Simulation summary

formula, space group, case, functional, remark, harmonic mean of the directional hole effective masses [m₀]
In2AlP2As, P3m1, -, AM05, -, 0.139
InScAsCl, #160, same cell size and shape as InGaAsCl, optB88-vdW, doubtful, 2.217